TaFeAs [F-43m] by r²SCAN shifted to the HSE06 gap → n(0) 4.05, high-frequency dielectric constant ε∞ 16.4, refractive index n (λ = 589 nm) 4.64, E_onset (direct absorption, α = 1/μm) 2.59 eV, calculated offset of the absorption onset above the band gap 0.91 eV, E_onset (direct absorption, α = 10/μm) 3.02 eV
KBe2GaF8 [C2/m] by r²SCAN shifted to the HSE06 gap → n(0) 1.36, high-frequency dielectric constant ε∞ 1.84, refractive index n (λ = 589 nm) 1.36, long-wavelength birefringence 0.007, birefringence at 589 nm 0.007, Abbe's number 120
Cs2TiTe3 [Cmcm] by r²SCAN+rVV10 shifted to the HSE06 gap → n(0) 2.67, high-frequency dielectric constant ε∞ 7.13, refractive index n (λ = 589 nm) 2.78, long-wavelength birefringence 0.762, birefringence at 589 nm 0.404, E_onset (direct absorption, α = 1/μm) 1.16 eV
orthorhombic LiAgHgCl4 [#74] by r²SCAN shifted to the HSE06 gap → n(0) 1.93, high-frequency dielectric constant ε∞ 3.74, refractive index n (λ = 589 nm) 2.02, long-wavelength birefringence 0.028, birefringence at 589 nm 0.055, E_onset (direct absorption, α = 1/μm) 2.84 eV